{"formula": "interstitially incorporated Ru in amorphous HfSiO4", "case": "charge state q = -1, lowest-energy site per supercell, averaged over supercells", "xc": "r2SCAN", "remark": "a learned potential made the glass", "Bader charge of Ru [e]": -0.12, "net spin moment [μB]": 1}
{"formula": "chlorine transfer from adsorbed SiClI to the Si-terminated (10-11) surface of hexagonal MoSi2 to form adsorbed SiI", "xc": "harmonic transition-state theory on optB88-vdW//rev-vdW-DF2", "remark": "the same calculation in rev-vdW-DF2 missed its lab check on barriers; the surface itself rearranges", "log10 of the forward rate constant in s⁻¹ (200 °C)": 8.3, "log10 of the forward rate constant in s⁻¹ (300 °C)": 8.9, "log10 of the forward rate constant in s⁻¹ (400 °C)": 9.4}
{"formula": "AlN(0001), with NH2 on three in four of the top Al atoms and NH3 on the rest", "case": "(dimethylamino)trimethylsilane adsorbed, 1.00 nm² cell", "xc": "r2SCAN+rVV10", "remark": "the polar slab has an unscreened field", "shortest distance from the molecule's H to the surface's H [Å]": 2.11, "net Bader charge of the adsorbed molecule [e]": 0.00}
{"formula": "iridium", "sg": "No. 225", "case": "pair of oxygen atoms substituting for iridium in off-center positions, 108-atom host supercell", "xc": "PBEsol on rescaled r2SCAN geometries", "remark": "the same calculation in r2SCAN missed its lab check on indium's pairs in Cu and Ag; may include binding to the vacancy beside O; the two sharing one site, which wasn't tried, may be lower; the interaction reaches far, so further shells and periodic images may matter", "binding energy (of the most stable configuration found, positive if they attract) [eV]": 0.755}
{"formula": "interstitially incorporated Sb in amorphous Ti42C17N41", "case": "initially placed in the largest voids and relaxed, averaged over sites", "xc": "PBEsol on r2SCAN geometries", "remark": "not checked against measurements; a learned potential made the glass", "solution energy (against bulk Sb) [eV]": 1.10}
{"formula": "vapor-phase ligand metathesis of SiCl(CH3)3 with Al(CH3)3 giving Si(CH3)4 and Al(CH3)2Cl", "xc": "transition-state theory with Eckart tunneling on PBE0-D3(BJ)//ωB97X-D3(BJ)", "remark": "not checked against measurements", "log10 of the rate constant in cm³ molecule⁻¹ s⁻¹ (100 °C, high-pressure limit)": -28.1, "log10 of the rate constant in cm³ molecule⁻¹ s⁻¹ (200 °C, high-pressure limit)": -25.4, "log10 of the rate constant in cm³ molecule⁻¹ s⁻¹ (300 °C, high-pressure limit)": -23.6, "log10 of the rate constant in cm³ molecule⁻¹ s⁻¹ (400 °C, high-pressure limit)": -22.3}
{"formula": "gaseous CF3NO", "case": "name: trifluoronitrosomethane", "xc": "binary-encounter-Bethe (BEB) theory on Hartree-Fock orbitals with an ωB97M-V threshold", "remark": "not checked against measurements", "total electron-impact ionization cross section at 12 eV [Å²]": 0.0660, "total electron-impact ionization cross section at 15 eV [Å²]": 0.263, "total electron-impact ionization cross section at 20 eV [Å²]": 0.676, "total electron-impact ionization cross section at 30 eV [Å²]": 2.49, "total electron-impact ionization cross section at 50 eV [Å²]": 4.91, "total electron-impact ionization cross section at 70 eV [Å²]": 6.04}
{"formula": "the gas-phase dissociative electron attachment e⁻ + AlMe2(NEt2) → AlMe(NEt2)⁻ + CH3", "xc": "B2GP-PLYP-D3(BJ)//ωB97X-D3(BJ)", "remark": "not checked against measurements", "thermochemical threshold energy at 0 K [eV]": 2.56}
{"formula": "Cu", "sg": "Fm-3m", "case": "Nb on Cu's site", "xc": "PBEsol", "remark": "this method missed its lab check", "relaxation volume [Å³]": 7.7, "slope of the formation energy with tensile biaxial strain in the (111) plane [meV/%]": -104, "slope of the formation energy with tensile strain under uniaxial stress along [100] [meV/%]": -14}
{"formula": "amorphous phase of InGaZnO4 (3 K/ps quench)", "case": "13 O atoms (those within 4 Å of the defect) at an O vacancy (charge 0; the missing O was bonded to 1 In and 2 Ga; nearest metals Ga at 1.5 Å, Ga at 1.7 Å, In at 2.4 Å, In at 3.2 Å and Ga at 3.6 Å)", "xc": "r2SCAN", "remark": "not checked against measurements; a learned potential made the glass", "mean initial-state O 1s binding-energy shift (relative to the same atoms without the defect) [eV]": -0.02}
{"formula": "pentatitanium trisilicide", "sg": "No. 193", "case": "Na substitutional on Si (NaSi)", "xc": "r2SCAN", "magnetic moment of Na [μB]": 0.04, "relaxation volume [Å³]": 9.1, "shortest Na-Ti distance [Å]": 2.68, "shortest Na-Si distance [Å]": 2.95}
{"formula": "reaction of B(CH3)3 with HCl to form BCl(CH3)2 and CH4 in the gas phase", "xc": "PW6B95-D3(BJ)//ωB97X-D3(BJ)", "reaction enthalpy at 298 K [kJ/mol]": -102.1}
{"formula": "O at the Σ5 symmetric tilt GB in bcc Mo with boundary plane (310) and tilt axis [001]", "case": "interstitially segregated, 1.27 solute atoms per square nanometre", "xc": "r2SCAN", "shortest O-Mo distance [Å]": 2.12, "Bader charge of the O solute [e]": -1.26, "expansion normal to the boundary, relative to the clean one [Å]": 0.04}
{"formula": "aqueous-phase [PbCl(OH)(H2O)2]", "case": "sawhorse geometry, spin singlet", "xc": "B3LYP-D4/C-PCM with no outer waters", "highest harmonic wavenumber [cm-1]": 3831}
{"formula": "a-HfO2/a-In2O3 interface with a nearby oxygen vacancy", "case": "distance to interface 1 = 1.3 Å, in a-In2O3, nearest neighbors 1 × Hf, 3 × In", "xc": "HSE06", "remark": "one site in one model; one charge is only metastable; a nearby site is lower; a lower state of another sort isn't counted; not converged with the cell's size; a lower structure may be missing; this method missed its lab check; includes rebonding", "mass-weighted displacement ΔQ between the charge states (+2/0) [amu^½ Å]": 16.1}
{"formula": "monoclinic hafnium oxide", "sg": "No. 14", "case": "Au at an interstitial site (Au_i), charge +2, spin 1/2, about Ci symmetry, nucleus: Hf with 7 O at 2.02 to 2.26 Å and 1 Au at 2.61 Å, 2.61 Å from the atom with the most spin, mean of 2 alike", "xc": "HSE06", "remark": "this charge is never the stable one", "net spin on the atom (in its Voronoi cell) [electrons]": -0.008, "net p spin on the atom (in its PAW sphere) [electrons]": -0.001, "net d spin on the atom (in its PAW sphere) [electrons]": -0.006}
{"formula": "rhodium aluminide", "sg": "No. 221", "case": "freestanding 3.01-nm-thick (111)-oriented thin film, 35 atomic planes, both outermost planes Al, [10-1] transport at 300 K", "xc": "PBEsol on rescaled r2SCAN geometries", "remark": "not checked against measurements", "ballistic conductance per width (Fermi level shifted by -0.2 eV) [G₀/nm]": 15.3, "ballistic conductance per width (Fermi level shifted by -0.1 eV) [G₀/nm]": 16.0, "ballistic conductance per width (Fermi level shifted by +0.1 eV) [G₀/nm]": 14.8, "ballistic conductance per width (Fermi level shifted by +0.2 eV) [G₀/nm]": 16.0}
{"formula": "amorphous Al2O3 film on amorphous InGaZn4O7", "case": "Al atom (bonded to 4 O at 1.75 to 1.83 Å; 1.5 Å into the amorphous Al2O3 from the interface) in a stack", "xc": "HSE06 ΔSCF", "remark": "atoms' shifts narrowly missed their lab check; one small model of the interface; the frozen core made Al's shifts 12% off in test molecules", "core-level Al 2p binding-energy shift (relative to the mean line inside the amorphous Al2O3) [eV]": 0.20}
{"formula": "Rh at an Ru site in a-Ru37Ta37N26", "case": "mean across local environments, one per site", "xc": "r2SCAN", "remark": "a learned potential made the glass", "Bader charge of Rh [e]": -0.66, "Bader volume of Rh [Å³]": 16.6, "magnetic moment of Rh [μB]": 0.0, "distance from Rh to its nearest atom [Å]": 2.30}
{"formula": "decomposition C2H5* → CH3CH* + H* over Si-terminated PtSi(011), indexed with b < a < c", "xc": "rev-vdW-DF2", "remark": "this method missed its lab check", "activation barrier from the adsorbed reactant [eV]": 1.79}
{"formula": "non-crystalline SiO2 with 4.1 surface OH groups per square nanometer", "case": "reaction O-H* + HfCpCl3 → O-Hf(C5H5)Cl2* + HCl (HfCpCl3 = trichloro(cyclopentadienyl)hafnium) at a full inhibitor layer of bis(dimethylamino)dimethylsilane (bound by SiMe2(NMe2)2 + H* → SiC4H12N* + C2H7N; 2.1 per nm²), less one molecule per cell,, 1.45 nm² supercell", "xc": "rev-vdW-DF2//r2SCAN+rVV10", "remark": "not checked against measurements; one patch of a glass that a learned potential made; the reference layer relaxed to a lower form; the slab has a lower form", "transition-state energy (relative to the separated reactants) [eV]": 0.08, "activation barrier (from the adsorbed state) [eV]": 0.75, "shift of the transition-state energy by the inhibitor (inhibited less uninhibited surface, each at its best site) [eV]": 0.41, "reaction energy (from the separated reactants to the adsorbed products) [eV]": -0.32, "reaction energy (from the separated reactants to the separated products) [eV]": -0.03}
{"formula": "zinc blende aluminum arsenide", "case": "Ge substitutional on Al (GeAl), q = +1, defect density 1×10²⁰ cm⁻³, without phonon-carrier scattering", "xc": "PBEsol (partly with r2SCAN force constants) + T-matrix and Boltzmann transport", "remark": "the same calculation in r2SCAN missed its lab check on dopants that give free carriers; the defect's scattering is probably a little low", "mean phonon-defect scattering rate from the force-constant change alone (0.5 THz) [ns⁻¹]": 0.0015, "mean phonon-defect scattering rate from the force-constant change alone (1 THz) [ns⁻¹]": 0.039, "mean phonon-defect scattering rate from the force-constant change alone (1.5 THz) [ns⁻¹]": 0.29, "mean phonon-defect scattering rate from the force-constant change alone (2 THz) [ns⁻¹]": 2.9, "mean phonon-defect scattering rate from the force-constant change alone (3 THz) [ns⁻¹]": 16, "mean phonon-defect scattering rate from the force-constant change alone (4 THz) [ns⁻¹]": 15}
{"formula": "cubic indium oxide", "case": "Fe substitutional on In (FeIn), lowest-energy structure taken separately for each charge", "xc": "DD-r2SCAN", "remark": "the supercell may bias an open shell's anisotropy; not checked against measurements", "slope of the formation energy with tensile biaxial strain in the (001) plane (charge +2, Fermi level at the valence band top) [meV/%]": 96, "slope of the formation energy with tensile strain under uniaxial stress along [110] (charge +2, Fermi level at the valence band top, minimum over orientations) [meV/%]": 7, "slope of the formation energy with tensile strain under uniaxial stress along [110] (charge +2, Fermi level at the valence band top, maximum over orientations) [meV/%]": 59}
{"formula": "TiO2 (anatase, 8 f.u. cell, 4 Te in place of Ti)", "case": "one SQS supercell relaxed to zero stress, P1 symmetry", "xc": "PBEsol", "remark": "not checked against measurements; the anatase cell is partly reconstructed; functionals give different forms of the anatase cell", "lowest zone-center optical phonon (24-atom cell, no LO-TO splitting) [cm-1]": 40, "highest zone-center optical phonon (24-atom cell, no LO-TO splitting) [cm-1]": 864}